| crystal | system | functional | remark | mid-film cation–anion polar displacement (in-plane magnitude) [Å] | magnitude of the out-of-plane cation–anion polar displacement at the film center [Å] |
|---|---|---|---|---|---|
| free-standing Hf$_{0.5}$Zr$_{0.5}$O$_2$ slab (parent phase: antipolar orthorhombic Pbca, orientation: (100), cation layers: 6) | indices based on a 10.0 × 5.2 × 5.1 Å unit cell, alternating Hf/Zr layers, 1 extra O (peroxo) per 27 Å² on each side | r2SCAN+rVV10 | not checked against measurements | 0.068 | 0.000 |